At the r²SCAN level, Fr2LuAgBr6 (space group Fm-3m) shows a cell volume per atom of 35.3 Å^3/atom.
According to HSE06+D3(BJ), Sr₄Te₂Br₃Cl (space group Cm) has a cell volume per atom of 32.9 Å^3/atom.
At the r2SCAN+D3(BJ)-ATM+SOC level, Hf₂ZrS₆ (space group Cm) (-1% [100] uniaxial strain) shows a cell volume per atom of 22.3 Å^3/atom.
According to MS-PBEl, Mo3Cu (space group P2/m) has a cell volume per atom of 14.8 Å^3/atom.
At the r²SCAN level, Cs₂TiSe₃ (space group Cmcm) (+1% isotropic strain within the (010) plane) shows a cell volume per atom of 35.8 Å^3/atom.
At the PET-OMat-S (machine-learned potential) level, AgPS (space group Pnma) shows a cell volume per atom of 21.3 Å^3/atom.
At the TPSS level, Mg₂BiAsP₂ (space group P1) shows a cell volume per atom of 24.2 Å^3/atom.
According to B3LYP, In₃Al₂P₂As₃ (space group R3m) (+0.5% isotropic strain within the (0001) plane) has a cell volume per atom of 26.3 Å^3/atom.
According to HSE06, ScMo₅ (space group P4/mmm) has a cell volume per atom of 16.3 Å^3/atom.
According to r²SCAN, CaZrPbO₅ (space group P1̄) has a cell volume per atom of 14.2 Å^3/atom.
At the rev-vdW-DF2 level, AuGaTe₂ (space group I4̄2d) shows a cell volume per atom of 30.5 Å^3/atom.
According to HISS, Zn2STe (space group P3m1) (+1.2% biaxial strain in the (11-20) plane) has a cell volume per atom of 24.2 Å^3/atom.
According to MS1, Ag₂PbS₃ (space group Cmc2₁) has a cell volume per atom of 25.7 Å^3/atom.
According to HSE06, NbPd₂Al (space group P4/mmm) (P = 2 GPa) has a cell volume per atom of 14.9 Å^3/atom.
At the r²SCAN level, In2AlNAs2 (space group P3m1) shows a cell volume per atom of 21.8 Å^3/atom.
At the r²SCAN level, NaTlAu₂Te₂ (space group P3̄m1) shows a cell volume per atom of 28.4 Å^3/atom.